crystal & symmetry & functional & remark & E_f [eV/atom] \\
\hline
Ce₄CuGa₆Pd₈Pt & #121 & MS0 & doubtful: it includes the strain energy of another functional's geometry & -0.80 \\
LiMg₃Pd₁₈W₂ & #107 & MACE-MPA-0 (machine-learned potential) & - & -0.33 \\
AsBaPt₂ & #122 & rev-vdW-DF2 & doubtful: it includes the strain energy of another functional's geometry & -0.71 \\
In₂Lu₃N₁₀Sc₄Y & #5 & DFT-HSE06 & - & -1.54 \\
V7Ru & I4/mmm & DFT-r2SCAN & - & -0.20 \\
Cu₂Hf₂PdScZn₃ & #38 & DFT-r2SCAN & doubtful: it includes the strain energy of another functional's geometry & -0.36 \\
SrRhCoSi2 & I-4m2 & DFT (LDA) & doubtful: it includes the strain energy of another functional's geometry & -0.76 \\
ScO (scandium monoxide) & #166 & DFT-HSE06 & doubtful: it includes the strain energy of another functional's geometry & -3.04 \\